compound	space group	case	experimental value	method	remark	result
CuAuSn	R3̄m	-	-	PET-MAD-S 1.6 (machine-learned potential)	without LO-TO splitting	highest phonon wavenumber at q = 0 (without LO–TO splitting) 192 cm^-1
Sc₆InGaN₈	R3m	-	-	PET-OMat-S+D3(BJ) (machine-learned potential)	-	c44 103.2 GPa; Poisson's ratio (Voigt–Reuss–Hill average) 0.247; longitudinal sound speed in the polycrystalline material 8.312 km s⁻¹; shear sound speed (polycrystalline) 4.820 km s⁻¹; θD^el 711.7 K
PtCo₃Ge₂	P4mm	-	-	r²SCAN	-	net magnetic moment μ 0.51 Bohr magnetons per atom
Ni₄AgSb	C2/m	-	-	MACE-MPA-0 (machine-learned potential)	-	arithmetic mean of the Voigt and Reuss shear moduli 46.19 GPa; Hill-averaged Young's modulus 125.3 GPa; Poisson's ratio (Voigt–Reuss–Hill average) 0.356; longitudinal sound speed in the polycrystalline material 4.646 km s⁻¹; shear sound speed (polycrystalline) 2.195 km s⁻¹; θD^el 309.6 K
TiNi₂Si	P6₃/mmc	-	-	HISS	-	average DOS within approximately ±0.2 eV of the Fermi level 0.484 states/eV per atom
AgInSTe	I2₁2₁2₁	-	-	r²SCAN	-	V/N 28.9 Å³ per atom
TiCo₄Cu₃	I4/mmm	-	-	PBEsol	-	crystal density 8.751 g/cm^3; mean nearest-neighbour distance 2.493 Å; a-axis length 3.556 Å; unit cell dimension c 14.23 Å; ⟨dNN⟩ (Cu site, 8-fold coordination) 2.507 Å
In2AlPSb2	P3m1	-	-	PET-OMat-S (machine-learned potential)	-	arithmetic mean of the Voigt and Reuss shear moduli 23.24 GPa; Hill-averaged Young's modulus 59.47 GPa; c11 78.89 GPa; c12 29.76 GPa; c13 23.53 GPa; c33 93.22 GPa
ZnO	F4̄3m	-	band gap = 3.27 eV (zinc blende)	PBEsol	-	computed smallest direct gap 0.617 eV
Na₃InP₂	Ibam	-	-	PBEsol	-	bulk modulus B0 20 GPa
InNbO4	Pnc2	-	-	LDA	-	computed energy gap 3.25 eV
SnSi₃Ge₄	R3m	-	-	PBEsol	doubtful	c-axis component of the lattice thermal conductivity tensor at 300 K 13.69 W m⁻¹ K⁻¹
Bi₂O₂Se	I4/mmm	-	-	HISS	-	computed energy gap 1.51 eV
Sn₇C₃	Imm2	-	-	PET-OMat-S (machine-learned potential)	-	ΔHf 0.63 eV per atom
Sr₂AgSn₃	Cm	-	-	HSE06	-	bulk modulus B0 40 GPa
MgVI₄	R3̄m	-	-	r²SCAN+D3(BJ)	without LO-TO splitting	highest phonon wavenumber at q = 0 (without LO–TO splitting) 284 cm^-1
RbSr₂O₆At	R3̄	-	-	LDA	-	V/N 16.9 Å³ per atom
TaSi₅C₄Ge₂	P3m1	-	-	r²SCAN	-	V/N 13.7 Å³ per atom
Ga₂Al₃As₅	Cm	at 2 GPa	-	PET-OMat-S (machine-learned potential)	-	V/N 23.0 Å³ per atom
MgNbPt2	P4/mmm	-	-	r²SCAN-L	-	V/N 16.0 Å³ per atom
CdLuAsS	R3m	on the lattice of CdInAsS	-	r²SCAN-L	-	computed energy gap 1.14 eV
In₂Se₅S	P1	+1% uniaxial strain along [001]	-	r²SCAN+D3(BJ)	-	longest In–X distance (X = first-shell neighbor) 2.658 Å; mean transverse strain ε_trans -0.242 %
BaPbCu4O6	C2/m	-	-	PBEsol	doubtful: the cell and its end members may not have kept one structure	excess enthalpy over a mechanical mixture of Cmmm BaCu₂O₃ and Cmmm PbCu₂O₃ -0.918 meV/atom
Hg₂Mg₂Se₃Te	P4̄m2	-1.6% biaxial strain in the (100) plane	-	LDA	-	V/N 27.4 Å³ per atom